Calculations on Cu2Pd3Ba(21-31) surface (#191) with r2SCAN+rVV10 yield a surface energy of 1.53 J/m².